Hf₂ZrS₂Se₄ (Cm), at 4 GPa; r²SCAN+D3(BJ); lattice constant a: 13.16 Å; lattice constant b: 3.656 Å; lattice constant c: 8.550 Å; density: 6.881 g/cm³; mean distance to the nearest neighbour: 2.570 Å; shortest distance from Zr to its first shell of neighbours: 2.533 Å